Computed values

r2SCAN-D4/SMD//B3LYP-D4 gives the aqueous cleavage of the Sn-O bond of Sn(OH)3-OSn(OH)2CH3 (a cluster model of a tin-oxo resist) by H2O2 (keeping its O-O bond) (3 additional explicit water molecules, 1 M etchant, pathway in which the metal first binds the incoming group) (remark: this method missed its lab check; rough, as its top isn't a saddle; the metal has fewer neighbors than in many solids, so may react far more easily than its film; the metal may hold too few waters; ωB97M-V's barriers on metals are below measured ones; forms with a further bridge, which can be much lower, were left out) a largest free energy barrier at 25 °C measured from the reactants or any preceding minimum of 41.7 kJ mol⁻¹ and a decadic logarithm of the Eyring–Polanyi rate per bond in s⁻¹ at 25 °C with etchant at 1 mol dm⁻³ of 5.5.